formula & space group & system & functional & result \\
\hline
Co3Ni5 & Pmm2 & - & PBEsol+DMFT & calculated band gap 0.00 eV \\
Zr2HfS2Se4 & P3m1, #156 & biaxially strained by +0.75% in the (0001) plane & PBEsol0 & photon energy at which the absorption coefficient reaches 10 μm⁻¹ 2.685 eV; R(589 nm) 28.21 %; real part of the complex refractive index at 589 nm 3.266; optical extinction coefficient at a wavelength of 589 nm 0.000; real part of the complex refractive index at 193 nm 2.596; optical extinction coefficient at a wavelength of 193 nm 1.758 \\
Na2PbSnO4 & P-6m2, #187 & - & DFT (r2SCAN) & a-axis length 3.975 Å; unit-cell parameter c 9.327 Å; crystallographic density Dx 5.672 g/cm³; mean NN distance 2.170 Å \\
C2H3N & P21/c, #14 & at 1.5 GPa & r²SCAN+D3(BJ) & lowest ω_opt(Γ) (< 0 if imaginary) 90.80 cm^-1 \\